First-principles data

- SrMo5O8 (P21/c): DFT-r2SCAN r2SCAN electronic dielectric constant 12.59
- α-silver antimony disulfide (C2/c): DFT-r2SCAN r2SCAN electronic dielectric constant 9.25
- scheelite-type scandium orthovanadate: DFT-r2SCAN r2SCAN electronic dielectric constant 5.53
- MgSiAsP (I212121): DFT-r2SCAN r2SCAN electronic dielectric constant 8.19
- InSiS3 (P-31m): DFT-r2SCAN r2SCAN electronic dielectric constant 5.85
- KScGe2O6 (C2/c): DFT-r2SCAN r2SCAN electronic dielectric constant 3.29
- LaPO4 (P21/c): DFT-r2SCAN r2SCAN electronic dielectric constant 3.34
- chalcopyrite copper gallium ditelluride: DFT-r2SCAN r2SCAN electronic dielectric constant 11.68 [experimental value: electronic permittivity = 8 (298 K, from refractive index squared)]
- BaSiN2 (Cmce): DFT-r2SCAN r2SCAN electronic dielectric constant 4.90
- Sc4In2O9 (P-3c1): DFT-r2SCAN r2SCAN electronic dielectric constant 4.33
- ordered Cd0.8Zn0.2Te (I-4): DFT-r2SCAN r2SCAN electronic dielectric constant 7.58
- CuSi2P3 (Cc): DFT-r2SCAN r2SCAN electronic dielectric constant 12.66
- MgSiSbP (I212121): DFT-r2SCAN r2SCAN electronic dielectric constant 9.60
- barium digermanate (C2/c): DFT-r2SCAN r2SCAN electronic dielectric constant 2.91
- ordered CuGaTe0.5S1.5 (C2): DFT-r2SCAN r2SCAN electronic dielectric constant 8.52
- (C5H6N5)2Cl2·H2O (P2/c): DFT-r2SCAN r2SCAN electronic dielectric constant 2.84
- CaMg2F6 (C2/m): DFT-r2SCAN r2SCAN electronic dielectric constant 1.93
- Na3Ag3W2O6F6 (R-3): DFT-r2SCAN r2SCAN electronic dielectric constant 3.32
- Sr2SiS4 (P21/m): DFT-r2SCAN r2SCAN electronic dielectric constant 4.37
- ordered Cd0.75Zn0.25S (P-43m): DFT-r2SCAN r2SCAN electronic dielectric constant 5.49
- ScGaO3 (R-3): DFT-r2SCAN r2SCAN electronic dielectric constant 4.26
- Tl4As2O7 (P-3m1): DFT-r2SCAN r2SCAN electronic dielectric constant 4.65
- NaInTe2 (I4/mcm): DFT-r2SCAN r2SCAN electronic dielectric constant 8.19
- YSc(BO3)2 (R-3): DFT-r2SCAN r2SCAN electronic dielectric constant 3.39